Simulation summary

compound; space group; case; functional; result
Ag₂HgSiSeS₃; Cm; -; the Wannier-Mott model (on r2SCAN's masses and permittivity); "binding energy of the exciton by the Wannier-Mott model 0.032 eV; radius of the exciton by the Wannier-Mott model 31.6 Å"
TiOs₃; P6₃/mmc; no spin; r²SCAN; energy of formation -0.15 eV/atom